| crystal | symmetry | system | functional | remark | me* [m_e] |
|---|---|---|---|---|---|
| cubic K2SnBr6 | Fm-3m | on the lattice of K2SeBr6 | r²SCAN+rVV10 | - | 0.33 |
| anti-CdCl2-type Cs2O | - | P = 4 GPa | GGA-PBE | - | 0.34 |
| orthorhombic Ge2O6Sn | C222, #21 | - | GGA-PBE | - | 0.38 |
| monoclinic AlO3Sc | C2/m, #12 | (001) plane strained biaxially by -2.25%, remaining dimensions unchanged | GGA-PBEsol | doubtful | 1.27 |
| rhombohedral AgNaNb2O6 | R3, #146 | - | GGA-PBEsol | doubtful | 0.93 |
| orthorhombic GeHfO8Sn2 | Pmm2, #25 | - | r²SCAN+rVV10 | - | 0.26 |
| tetragonal BrCs3I2 | P4/mmm, #123 | under biaxial strain of +1% in the (001) plane | GGA-PBEsol | - | 0.28 |
| orthorhombic ordered Hf0.5Zr0.5O2 | Pmn21, #31 | P = 20 GPa | GGA-PBE | - | 0.69 |
| orthorhombic Cs2MnSnTe4 | Fddd, #70 | +2.4% strain applied along the [010] axis | GGA-PBE | - | 0.35 |
| Zn3Sc2O6 | R3m | on the lattice of Zn3In2O6 | GGA-PBE | - | 0.32 |
| tetragonal CaPbTe2 | P4/mmm, #123 | - | DFT-LDA | - | 0.12 |
| tetragonal ordered Ba0.5Sr0.5TiO3 | I4mm, #107 | under biaxial strain of +1.2% in the (001) plane | GGA-PBE | - | 0.62 |
| Zn2SeTe | P3m1 | - | PBEsol+D3 | - | 0.10 |
| orthorhombic O2Zr | Pca21, #29 | under biaxial strain of +1% in the (100) plane | DFT-LDA | doubtful | 1.63 |
| rhombohedral AlInO3 | R3m, #160 | - | DFT-LDA | - | 0.25 |
| monoclinic Mg5S6Zn | C2/m, #12 | +2% strain along the [100] axis, no transverse cell relaxation | r2SCAN meta-GGA | - | 0.42 |